Relaxed structures from a DFT study of Zn on Al's site next to Zr on Al's site in AlN (P63mc)

They can include metastable forms, forms that only their symmetry keeps from distorting, and reference structures, such as a clean host or a free molecule. Many lattices were held, and may come from another functional. Learned potentials proposed many of the starting structures, and made any amorphous part.

A supercell with the defect (78 Al, 80 N, 1 Zn and 1 Zr atoms, charge +1, net moment 1 μB), relaxed in HSE06:
160
Lattice="-12.4285 0 0 6.2142 -5.3817 9.9579 -1.5536 13.4542 0" pbc="T T T"
Al -12.438 1.818 0
Al -9.306 1.816 -0.001
Al -3.115 1.803 0.002
Al -7.757 4.495 0.013
Al -4.662 4.481 0.001
Al -9.312 7.163 0.01
Al -6.214 7.176 0.011
Al -3.114 7.159 0.001
Al -1.564 9.812 0.033
Al -4.661 9.866 -0.001
Al -9.298 12.557 0.001
Al -6.219 12.563 0.004
Al -3.154 12.576 0.035
N -7.757 -0.896 1.901
N -4.659 -0.894 1.9
N -1.57 -0.888 1.916
N -9.313 1.799 1.899
N -6.212 1.788 1.897
N -3.107 1.795 1.9
N -0.01 1.803 1.9
N -10.879 4.479 1.896
N -7.761 4.491 1.926
N -4.657 4.48 1.899
N -1.557 4.486 1.898
N -9.313 7.166 1.923
N -6.214 7.175 1.923
N -3.107 7.171 1.898
N -0.002 7.173 1.896
N -1.558 9.845 1.916
N -10.875 9.855 1.897
N -7.766 9.87 1.896
N -4.655 9.871 1.898
N -10.874 -0.896 2.086
Al -7.763 0.898 2.489
Al -4.657 0.897 2.49
Al -1.558 0.907 2.501
Al -10.877 0.963 2.495
Al -9.324 3.591 2.478
Al -6.202 3.578 2.48
Al -3.105 3.587 2.49
Al -0.008 3.597 2.49
Al -10.883 6.27 2.477
Al -7.761 6.279 2.515
Al -4.652 6.27 2.482
Al -1.554 6.276 2.486
Al -9.315 8.971 2.476
Al -6.211 8.981 2.48
Al -3.117 8.956 2.496
Al 0.004 8.96 2.496
Al -10.82 11.629 2.494
Al -1.61 11.628 2.493
Al -7.758 11.663 2.489
Al -4.672 11.662 2.498
N -9.323 -1.788 4.387
N -6.211 -1.789 4.389
N -3.103 -1.787 4.39
N -0.004 -1.795 4.388
N -7.766 0.897 4.388
N -4.653 0.892 4.388
N -1.552 0.902 4.394
N 1.547 0.898 4.388
N -9.335 3.575 4.377
N -6.198 3.571 4.377
N -3.103 3.585 4.391
N -0.002 3.589 4.391
N -4.643 6.271 4.38
N -1.552 6.275 4.382
N 1.539 6.272 4.374
N -9.324 8.989 4.373
N -6.207 8.99 4.379
N -3.107 8.969 4.39
N 0 8.969 4.391
N -7.762 6.28 4.475
Al -7.764 4.425 4.923
Al -9.369 7.204 4.922
Al -6.16 7.207 4.934
Al -7.762 -0.894 4.978
Al -4.656 -0.898 4.983
Al -1.556 -0.887 4.983
Al 1.548 -0.896 4.976
Al -9.321 1.782 4.976
Al -6.204 1.777 4.975
Al -3.106 1.793 4.983
Al -0.007 1.799 4.984
Al -4.653 4.477 4.971
Al -1.554 4.484 4.98
Al 1.549 4.482 4.973
Al -3.093 7.175 4.973
Al -0.01 7.174 4.973
Al -7.767 9.874 4.969
Al -4.649 9.881 4.977
Al -1.554 9.862 4.981
Al 1.545 9.872 4.976
N -7.767 4.319 6.827
N -6.07 7.259 6.847
N 2.972 7.256 6.826
N -6.218 -3.592 6.871
N -3.075 -3.554 6.872
N 0.001 -3.579 6.877
N 3.084 -3.559 6.872
N -7.771 -0.905 6.874
N -4.653 -0.908 6.883
N -1.544 -0.884 6.88
N 1.543 -0.897 6.873
N -6.2 1.752 6.875
N -3.104 1.789 6.882
N 0.002 1.798 6.882
N 3.093 1.755 6.873
N -4.663 4.477 6.875
N -1.553 4.484 6.883
N 1.561 4.488 6.881
N -3.072 7.186 6.867
N -0.024 7.185 6.87
Zr -7.77 6.275 7.403
Al -6.214 -1.788 7.468
Al -3.088 -1.774 7.477
Al -0.003 -1.791 7.473
Al 3.095 -1.777 7.468
Al -7.768 0.882 7.466
Al -4.646 0.879 7.475
Al -1.548 0.902 7.476
Al 1.538 0.883 7.474
Al -6.177 3.519 7.47
Al 3.072 3.52 7.473
Al -3.099 3.577 7.474
Al -0.003 3.586 7.474
Al -4.576 6.27 7.473
Al -1.549 6.278 7.473
Al 1.486 6.281 7.473
Al -3.097 8.976 7.467
Al -0.009 8.978 7.466
Al 3.071 9.034 7.47
Al -6.175 9.051 7.473
N -1.55 -4.485 9.368
N 1.555 -4.482 9.365
N 4.655 -4.48 9.365
N -4.66 -4.359 9.353
N -6.226 -1.775 9.364
N -3.09 -1.77 9.378
N 0 -1.793 9.375
N 3.104 -1.789 9.366
N -4.655 0.896 9.376
N -1.545 0.899 9.378
N 1.546 0.892 9.374
N 4.657 0.899 9.365
N -6.215 3.58 9.364
N -3.096 3.566 9.374
N 0.004 3.586 9.374
N 3.097 3.567 9.365
N -4.557 6.216 9.352
N 4.567 6.222 9.439
N -1.536 6.277 9.369
N 1.539 6.281 9.365
Zn -6.17 7.203 9.862
Al 0.001 -3.588 9.955
Al -4.661 -0.9 9.954
Al 4.654 -0.892 9.957
Al -6.213 1.781 9.957
Al -4.648 4.464 9.954
Al -1.551 4.485 9.954
